DFT results

Compound & Space group & Case & Functional & Remark & Result \\
\hline
formation of VH(BH2O)Cl3 from VOCl3 and BH3 via gas-phase addition & - & - & transition-state theory with Eckart tunneling on PBE0-D3(BJ)//ωB97X-D3(BJ) & not checked against measurements; one step's saddle wasn't found in DFT; overstated, as the saddle lies below the reactants; may be far slower at low pressure & log10 of the rate constant in cm³ molecule⁻¹ s⁻¹ (100 °C, high-pressure limit) -12.1; log10 of the rate constant in cm³ molecule⁻¹ s⁻¹ (200 °C, high-pressure limit) -12.3; log10 of the rate constant in cm³ molecule⁻¹ s⁻¹ (300 °C, high-pressure limit) -12.5; log10 of the rate constant in cm³ molecule⁻¹ s⁻¹ (400 °C, high-pressure limit) -12.5 \\
CoSi2 & Fm-3m & Pt_{Co}, rich limits set by the pure elements or spontaneous vacancies, ignoring other compounds & r2SCAN meta-GGA & not checked against measurements & solution energy (Co-rich, Pt from bulk Pt) -0.19 eV; solution energy (Si-rich, Pt from bulk Pt) -1.42 eV \\
gaseous NbF & - & name: niobium monofluoride & ωB97M-V//ωB97X-D3(BJ) & not checked against measurements & vertical ionization energy 7.25 eV; adiabatic ionization energy 7.20 eV; vertical electron affinity 0.90 eV \\
reaction ZrCl3(NCO)⁺(g) → ZrCl3(g) + NCO⁺(g) & - & - & ωB97M-V//ωB97X-D3(BJ) & not checked against measurements & dissociation energy at 0 K 5.68 eV \\
MeSH adsorbed on amorphous Si3N4 with 4.3 NH2 and 4.3 NH per nm² & - & coverage 0.86 per nm², intact & rev-vdW-DF2//r2SCAN+rVV10 & not checked against measurements; one small patch, and a learned potential made the glass; the surface is metastable, as it has a lower form & adsorption energy (negative if bound) -0.58 eV \\
HfF4(100) & - & reaction Hf(OCH3)4* → Hf vacancy + Hf(OCH3)4(g) at a top Hf atom (originally bonded to 6 F), 1.52 nm² cell & ωB97M-V//r2SCAN+rVV10 & not checked against measurements; a state may be metastable & desorption energy of the etch product 4.37 eV \\
the reaction Co(iPr-amd)2* + O* → Co(CH3CH(CH2)NC(CH3)NCH(CH3)CH3)(iPr-amd)* + OH* on Co(0001) & - & iPr-amd: N,N'-diisopropylacetamidinate & harmonic transition-state theory on rev-vdW-DF2 & this method missed its lab check on barriers; the barrier may be far too high, as the path may not begin at the reactant's lowest pose & log10 of the forward rate constant in s⁻¹ (200 °C, per site at unit coverages) -6.3; log10 of the forward rate constant in s⁻¹ (300 °C, per site at unit coverages) -3.3; log10 of the forward rate constant in s⁻¹ (400 °C, per site at unit coverages) -1.2; log10 of the backward rate constant in s⁻¹ (300 °C, per site at unit coverages) -4.4 \\
Zr(OEt)4 adsorbed on α-cristobalite SiO2(101) with 4.9 single silanols per nm² & - & coverage 0.61 per nm², intact & RPBE-D3//r2SCAN+rVV10 & the same calculation in r2SCAN+rVV10 missed its lab check; counts from the monomer, though the vapour can be largely dimers & adsorption energy (negative if bound) -1.25 eV \\